Calculated properties

formula, space group, method, formation energy from the elements [eV per atom]
Ga2CoMn, #139, DFT-PBE, -0.13